With PET-MAD-S 1.6 (machine-learned potential), we obtain for cubic KTaF6 [Fm-3m] (at the lattice parameters of RbTaF6) a minimum optical phonon frequency ω_min at the Γ point (imaginary modes negative) of 80.41 cm-1.